DFT results

Yb5Pt2 (C2/c) was studied in r²SCAN, where its n(Yb 5d) per atom summed over filled states equals 1.6, its DOS-weighted average of E − E_F over occupied Yb 5d states equals -2.33 eV, its n(Yb 4f) per atom summed over filled states equals 13.7, its DOS-weighted average of E − E_F over occupied Yb 4f states equals -0.32 eV, its n(Pt 5d) per atom summed over filled states equals 9.0 and its DOS-weighted average of E − E_F over occupied Pt 5d states equals -3.60 eV.
Within r2SCAN+rVV10, monoclinic RbP₂Po (P2₁/m, No. 11) is found to have a n(Rb 4p) per atom summed over filled states of 6.0, a rubidium 4p band centre (filled states only, valence band top at zero) of -11.12 eV, a n(P 3p) per atom summed over filled states of 3.4, a phosphorus 3p band centre (filled states only, valence band top at zero) of -4.06 eV, a n(Po 6p) per atom summed over filled states of 4.6 and a polonium 6p band centre (filled states only, valence band top at zero) of -1.28 eV.
Within r²SCAN, MgPdSi2 (P21/m) is found to have a n(Pd 4d) per atom summed over filled states of 9.3, a DOS-weighted average of E − E_F over occupied Pd 4d states of -4.44 eV, a n(Si 3p) per atom summed over filled states of 3.1 and a DOS-weighted average of E − E_F over occupied Si 3p states of -4.02 eV.
hexagonal Ga₄Pt₆Y (P-6m2, No. 187) was studied in r²SCAN, where its n(Ga 4p) per atom summed over filled states equals 2.2 and its DOS-weighted average of E − E_F over occupied Ga 4p states equals -4.33 eV.
Within r²SCAN, tetragonal Rh₅FeSc₄ (P4/mmm, No. 123) is found to have a n(Sc 3d) per atom summed over filled states of 1.8, a DOS-weighted average of E − E_F over occupied Sc 3d states of -2.75 eV, a n(Fe 3d) per atom summed over filled states of 6.4, a DOS-weighted average of E − E_F over occupied Fe 3d states of -4.24 eV, a n(Rh 4d) per atom summed over filled states of 8.4 and a DOS-weighted average of E − E_F over occupied Rh 4d states of -2.98 eV.
Within r²SCAN, PaOS (P4/nmm) is found to have a n(S 3p) per atom summed over filled states of 4.4 and a sulfur 3p band centre (filled states only, valence band top at zero) of -4.00 eV.
Within r²SCAN, orthorhombic Y₂O₂Te (Fddd, No. 70) is found to have a n(Y 4d) per atom summed over filled states of 1.4, an yttrium 4d band centre (filled states only, valence band top at zero) of -3.76 eV, a n(O 2p) per atom summed over filled states of 4.9, an oxygen 2p band centre (filled states only, valence band top at zero) of -3.86 eV, a n(Te 5s) per atom summed over filled states of 1.7 and a tellurium 5s band centre (filled states only, valence band top at zero) of -10.42 eV.
Within r²SCAN, monoclinic ZnAg₃Ca₆ (P2₁/m, No. 11) is found to have a n(Ag 4d) per atom summed over filled states of 9.9, a DOS-weighted average of E − E_F over occupied Ag 4d states of -5.17 eV, a n(Zn 3d) per atom summed over filled states of 10 and a DOS-weighted average of E − E_F over occupied Zn 3d states of -7.33 eV.
Within r²SCAN, cubic Zn₆CuNiBa₂ (Fm-3m, No. 225) is found to have a n(Ba 5p) per atom summed over filled states of 6.0, a DOS-weighted average of E − E_F over occupied Ba 5p states of -14.06 eV, a n(Ni 3d) per atom summed over filled states of 9.1, a DOS-weighted average of E − E_F over occupied Ni 3d states of -2.17 eV, a n(Cu 3d) per atom summed over filled states of 9.8 and a DOS-weighted average of E − E_F over occupied Cu 3d states of -3.60 eV.
monoclinic K₃S₃O₁₁H (P2₁/c, No. 14) was studied in r²SCAN, where its n(O 2p) per atom summed over filled states equals 4.9 and its oxygen 2p band centre (filled states only, valence band top at zero) equals -2.81 eV.
monoclinic HgTlBr₃ (P2₁/m, No. 11) was studied in r2SCAN+rVV10, where its n(Tl 6s) per atom summed over filled states equals 2.0, its thallium 6s band centre (filled states only, valence band top at zero) equals -3.33 eV, its n(Tl 6p) per atom summed over filled states equals 0.8, its n(Hg 5d) per atom summed over filled states equals 9.9, its mercury 5d band centre (filled states only, valence band top at zero) equals -5.88 eV and its n(Br 4p) per atom summed over filled states equals 5.5.
tetragonal SnFe₁₃La₆ (I4/mcm, No. 140) was studied in r²SCAN, where its n(Sn 5s) per atom summed over filled states equals 1.4, its DOS-weighted average of E − E_F over occupied Sn 5s states equals -7.15 eV, its n(Sn 5p) per atom summed over filled states equals 3.0 and its DOS-weighted average of E − E_F over occupied Sn 5p states equals -1.76 eV.
Within r2SCAN+rVV10, monoclinic Au₂Cs₆ClF₃ (C2/m, No. 12) is found to have a n(Cs 5p) per atom summed over filled states of 5.9, a cesium 5p band centre (filled states only, valence band top at zero) of -9.09 eV, a n(Au 5d) per atom summed over filled states of 9.9, a gold 5d band centre (filled states only, valence band top at zero) of -2.68 eV, a n(Cl 3p) per atom summed over filled states of 5.8 and a chlorine 3p band centre (filled states only, valence band top at zero) of -3.59 eV.
Tl2InCrCl6 (R-3) was studied in r2SCAN+U+rVV10, where its n(Cr 3d) per atom summed over filled states equals 4.5, its chromium 3d band centre (filled states only, valence band top at zero) equals -2.94 eV, its n(Cl 3p) per atom summed over filled states equals 5.4 and its chlorine 3p band centre (filled states only, valence band top at zero) equals -2.92 eV.
Within r²SCAN, CuAu4Ga2 (R-3m) is found to have a n(Cu 3d) per atom summed over filled states of 9.8, a DOS-weighted average of E − E_F over occupied Cu 3d states of -2.79 eV, a n(Au 5d) per atom summed over filled states of 9.6, a DOS-weighted average of E − E_F over occupied Au 5d states of -4.99 eV, a n(Ga 4s) per atom summed over filled states of 1.4 and a DOS-weighted average of E − E_F over occupied Ga 4s states of -7.26 eV.
orthorhombic ScYGdSbO₇ (Imma, No. 74) was studied in r²SCAN, where its n(O 2p) per atom summed over filled states equals 5.0 and its oxygen 2p band centre (filled states only, valence band top at zero) equals -2.36 eV.